| compound | space group | method | result |
|---|---|---|---|
| zirconium palladium germanide Zr2Pd9Ge | P4/mmm | r²SCAN | first-neighbor distance r(Pd–Ge) 2.77 Å; Pd–Pd nearest-neighbor distance 2.77 Å; first-neighbor distance r(Zr–Pd) 2.81 Å |
| CaMgAg4Al2 intermetallic | R-3m | r²SCAN | first-neighbor distance r(Mg–Ag) 2.63 Å; first-neighbor distance r(Ag–Al) 2.72 Å; first-neighbor distance r(Ca–Ag) 3.07 Å |
| lead gallium bromide PbGa2Br4 | Cmmm | r2SCAN+rVV10 | first-neighbor distance r(Pb–Br) 3.04 Å; first-neighbor distance r(Ga–Br) 3.08 Å |
| VCr2 intermetallic | Cmcm | r²SCAN | Cr–Cr nearest-neighbor distance 2.53 Å; first-neighbor distance r(V–Cr) 2.54 Å |
| CeMg3 intermetallic | Fm-3m | r²SCAN | first-neighbor distance r(Ce–Mg) 3.22 Å; Mg–Mg nearest-neighbor distance 3.22 Å |
| indium niobium sulfide InNb4S8 | F-43m | r²SCAN | first-neighbor distance r(Nb–S) 2.42 Å; first-neighbor distance r(In–S) 2.45 Å |
| C12H14Cl2N4Pd2 | P21/c | r2SCAN+rVV10 | first-neighbor distance r(N–H) 1.02 Å; first-neighbor distance r(C–H) 1.08 Å; N–N nearest-neighbor distance 1.30 Å; first-neighbor distance r(C–N) 1.38 Å; C–C nearest-neighbor distance 1.39 Å; first-neighbor distance r(Pd–C) 1.95 Å |
| Ra2YCr3O8 | P4/mmm | r2SCAN+U | first-neighbor distance r(Cr–O) 1.88 Å; first-neighbor distance r(Y–O) 2.42 Å; first-neighbor distance r(Ra–O) 2.78 Å |
| Sc7Cl10 | C2/m | r²SCAN | first-neighbor distance r(Sc–Cl) 2.44 Å |
| magnesium nickel nitride Mg2Ni6N | Fm-3m | r²SCAN | first-neighbor distance r(Ni–N) 1.88 Å; first-neighbor distance r(Mg–Ni) 2.60 Å |
| cesium rhodium lead hydride CsRhPbH6 | P3m1 | r²SCAN | first-neighbor distance r(Rh–H) 1.63 Å; first-neighbor distance r(Pb–H) 2.33 Å; first-neighbor distance r(Cs–H) 3.02 Å |
| lanthanum manganese carbide LaMnC2 | Cc | r²SCAN | C–C nearest-neighbor distance 1.40 Å; first-neighbor distance r(Mn–C) 2.00 Å; first-neighbor distance r(La–C) 2.75 Å |
| CeAgTeS | R-3m | r2SCAN+rVV10 | first-neighbor distance r(Ce–S) 2.79 Å; first-neighbor distance r(Ag–Te) 2.85 Å |
| Rb4Th2(P2Se6)3 | P-1 | r2SCAN+rVV10 | first-neighbor distance r(P–Se) 2.13 Å; first-neighbor distance r(Th–Se) 2.99 Å; first-neighbor distance r(Rb–Se) 3.37 Å |
| LaNi2Ga2 intermetallic | P4/nmm | r²SCAN | first-neighbor distance r(Ni–Ga) 2.41 Å; first-neighbor distance r(La–Ni) 3.16 Å |
| CsCl-type SmZn | - | r²SCAN | first-neighbor distance r(Sm–Zn) 3.13 Å |
| rubidium barium silver telluride RbBaAg2Te4 | I4mm | r2SCAN+rVV10 | first-neighbor distance r(Ag–Te) 2.82 Å; Te–Te nearest-neighbor distance 3.21 Å; first-neighbor distance r(Ba–Te) 3.46 Å; first-neighbor distance r(Rb–Te) 3.61 Å |
| Ba2Sr2Pt | P4/mmm | r²SCAN | first-neighbor distance r(Sr–Pt) 3.07 Å; first-neighbor distance r(Ba–Pt) 3.15 Å; first-neighbor distance r(Ba–Sr) 4.40 Å |
| lanthanum iridium bromide La4Ir2Br | R-3m | r2SCAN+rVV10 | first-neighbor distance r(La–Ir) 2.85 Å; first-neighbor distance r(La–Br) 3.38 Å |
| Ag12Au3Sn intermetallic | P4/mmm | r²SCAN | first-neighbor distance r(Ag–Au) 2.89 Å; Ag–Ag nearest-neighbor distance 2.90 Å; first-neighbor distance r(Ag–Sn) 2.93 Å |
| francium titanium chloride Fr3TiCl6 | C2/c | r2SCAN+U+rVV10 | first-neighbor distance r(Ti–Cl) 2.44 Å; first-neighbor distance r(Fr–Cl) 3.52 Å |
| Zn7In6 intermetallic | R-3m | r²SCAN | Zn–Zn nearest-neighbor distance 2.49 Å; first-neighbor distance r(Zn–In) 2.98 Å; In–In nearest-neighbor distance 3.14 Å |
| calcium aluminum chromium oxide Ca4Al6CrO16 | I-4 | r²SCAN | first-neighbor distance r(Cr–O) 1.64 Å; first-neighbor distance r(Al–O) 1.73 Å; first-neighbor distance r(Ca–O) 2.31 Å |
| barium aluminum tin fluoride Ba2AlSn2F11 | P32 | r²SCAN | first-neighbor distance r(Al–F) 1.77 Å; first-neighbor distance r(Sn–F) 2.07 Å; first-neighbor distance r(Ba–F) 2.58 Å |
| CeCd11 intermetallic | Pm-3m | r²SCAN | Cd–Cd nearest-neighbor distance 2.89 Å; first-neighbor distance r(Ce–Cd) 3.53 Å |
| YPd3Al2 intermetallic | P63/mmc | r²SCAN | first-neighbor distance r(Pd–Al) 2.53 Å; first-neighbor distance r(Y–Pd) 2.95 Å |
| NiIrGa intermetallic | Cm | r²SCAN | first-neighbor distance r(Ni–Ga) 2.49 Å; first-neighbor distance r(Ir–Ga) 2.51 Å; Ni–Ni nearest-neighbor distance 2.51 Å |
| Hf2PtAs | P21/m | r²SCAN | first-neighbor distance r(Pt–As) 2.63 Å; first-neighbor distance r(Hf–Pt) 2.68 Å; first-neighbor distance r(Hf–As) 2.69 Å |
| francium scandium bromide Fr2ScBr5 | P4/mmm | r2SCAN+rVV10 | first-neighbor distance r(Sc–Br) 2.63 Å; first-neighbor distance r(Fr–Br) 3.83 Å |
| rubidium thallium sulfide RbTlS3 | P21 | r2SCAN+rVV10 | S–S nearest-neighbor distance 2.06 Å; first-neighbor distance r(Tl–S) 2.50 Å; first-neighbor distance r(Rb–S) 3.20 Å |
| Ca6Ag5Au intermetallic | Cmmm | r²SCAN | first-neighbor distance r(Ca–Au) 3.13 Å; first-neighbor distance r(Ca–Ag) 3.14 Å |
| lanthanum indium silicide La11In6Si4 | I4/mmm | r²SCAN | first-neighbor distance r(La–Si) 2.97 Å; In–In nearest-neighbor distance 3.07 Å; first-neighbor distance r(La–In) 3.30 Å |